{"compound": "amorphous In-Ga-Zn-O (In:Ga:Zn = 3:2:1)", "system": "O atom (bonded to 3 In and 1 Zn; to 2 In and 1 Zn without the defect; 3.59 Å from the defect) at an O vacancy (charge +2; the missing O was bonded to 4 In; nearest metals In at 2.4 Å, In at 2.6 Å, In at 2.6 Å, In at 2.7 Å and Ga at 3.8 Å)", "method": "HSE06 on r²SCAN geometries", "remark": "such values missed their lab check; a learned potential made the glass", "¹⁷O quadrupole coupling constant (C_Q) [MHz]": 3.45}
{"compound": "low-density a-InGaZnO4 (ρ = 5.53 g/cm³)", "system": "O atom (bonded to 2 In and 1 Ga; 2.81 Å from the defect) at an O vacancy (charge +2; the missing O was bonded to 3 In and 1 Ga; nearest metals Ga at 2.1 Å, In at 2.3 Å, In at 2.6 Å, In at 2.6 Å and Ga at 3.3 Å)", "method": "LAK on r²SCAN geometries", "remark": "such values missed their lab check; a learned potential made the glass; includes a lasting rearrangement of the glass", "¹⁷O quadrupole coupling constant (C_Q) [MHz]": 5.90}
{"compound": "amorphous In-Ga-Zn-O (In:Ga:Zn = 10:1:1)", "system": "O atom (bonded to 4 In; 2.91 Å from the defect) at interstitial H (charge +1; as a hydroxyl; nearest metals In at 2.5 Å, In at 2.7 Å, Ga at 2.7 Å, In at 2.8 Å and In at 2.9 Å)", "method": "LAK on r²SCAN geometries", "remark": "such values missed their lab check; a learned potential made the glass; includes a lasting rearrangement of the glass", "¹⁷O quadrupole coupling constant (C_Q) [MHz]": 1.45}
{"compound": "amorphous ternary oxide containing indium and zinc in a mole ratio of 1 to 1", "system": "O atom (bonded to 4 In; 3.37 Å from the defect) at interstitial H (charge -1; as H on metal; nearest metals Zn at 1.7 Å, Zn at 1.8 Å, In at 2.2 Å, Zn at 3.3 Å and Zn at 3.3 Å)", "method": "DFT-r2SCAN", "remark": "such values missed their lab check; a learned potential made the glass; usually not the lowest form at this charge; includes a lasting rearrangement of the glass", "¹⁷O quadrupole coupling constant (C_Q) [MHz]": 1.41, "EFG asymmetry parameter η": 0.51}
{"compound": "amorphous In-Ga-Zn oxide (In:Ga:Zn = 3:1:2)", "system": "O atom (bonded to 1 In and 3 Zn at 1.99 to 2.11 Å), defect-free, quenched sample 4", "method": "HSE06 on r²SCAN geometries", "remark": "such values missed their lab check; a learned potential made the glass", "¹⁷O quadrupole coupling constant (C_Q) [MHz]": -2.75}
{"compound": "amorphous In-Ga-Zn oxide (In:Ga:Zn = 1:3:6)", "system": "O atom (bonded to 4 Zn; 3.40 Å from the defect) at interstitial H (charge -1; as H on metal; nearest metals Zn at 1.7 Å, In at 1.8 Å, In at 2.7 Å, Zn at 3.3 Å and In at 3.4 Å)", "method": "HSE06 on r²SCAN geometries", "remark": "such values missed their lab check; a learned potential made the glass; usually not the lowest form at this charge", "¹⁷O quadrupole coupling constant (C_Q) [MHz]": -1.89}
{"compound": "am-In2O3", "system": "O atom (bonded to 4 In; 3.08 Å from the defect) at an O vacancy holding two H (charge +2; as one H on metal and a hydroxyl; the missing O was bonded to 4 In; nearest metals In at 2.0 Å, In at 2.1 Å, In at 2.7 Å, In at 2.8 Å and In at 3.8 Å)", "method": "HSE06 on r²SCAN geometries", "remark": "such values missed their lab check; a learned potential made the glass; the sign means little, as η is near 1", "¹⁷O quadrupole coupling constant (C_Q) [MHz]": 3.11}
{"compound": "amorphous In-Ga-Zn-O (In:Ga:Zn = 5:1:3)", "system": "O atom (bonded to 3 In; 2.97 Å from the defect) at an O vacancy (charge +2; the missing O was bonded to 3 In and 1 Zn; nearest metals In at 2.3 Å, In at 2.3 Å, Zn at 2.6 Å, In at 2.6 Å and In at 3.7 Å)", "method": "LAK on r²SCAN geometries", "remark": "such values missed their lab check; a learned potential made the glass", "¹⁷O quadrupole coupling constant (C_Q) [MHz]": 4.83}
{"compound": "amorphous ternary oxide containing indium and gallium in a mole ratio of 2 to 1", "system": "O atom (bonded to 4 In at 2.03 to 2.37 Å), pristine structure from quench run 2", "method": "LAK on r²SCAN geometries", "remark": "such values missed their lab check; a learned potential made the glass", "¹⁷O quadrupole coupling constant (C_Q) [MHz]": 2.67}
{"compound": "amorphous ternary oxide containing indium and gallium in a mole ratio of 1 to 1", "system": "O atom (bonded to 3 In and 1 Ga at 1.89 to 2.55 Å), pristine structure from quench run 4", "method": "HSE06 on r²SCAN geometries", "remark": "such values missed their lab check; a learned potential made the glass", "¹⁷O quadrupole coupling constant (C_Q) [MHz]": 3.26}
{"compound": "amorphous In-Ga-Zn oxide (In:Ga:Zn = 1:2:1)", "system": "O atom (bonded to 1 Ga and 2 Zn at 1.87 to 1.94 Å), defect-free, quenched sample 4", "method": "r²SCAN with semicore states", "remark": "such values missed their lab check; a learned potential made the glass", "¹⁷O quadrupole coupling constant (C_Q) [MHz]": 3.27}
{"compound": "amorphous In-Ga-Zn oxide (In:Ga:Zn = 1:1:4)", "system": "O atom (bonded to 1 In and 3 Zn; 3.49 Å from the defect) at interstitial H (charge -1; as a hydroxyl; nearest metals In at 2.4 Å, Zn at 2.5 Å, In at 2.6 Å, Zn at 2.6 Å and Ga at 3.5 Å)", "method": "DFT-r2SCAN", "remark": "such values missed their lab check; a learned potential made the glass; it may ionize in a larger cell; metals trap two of the electrons, and in HSE06 such forms are almost never as stable as charge +1", "¹⁷O quadrupole coupling constant (C_Q) [MHz]": 3.00, "EFG asymmetry parameter η": 0.49}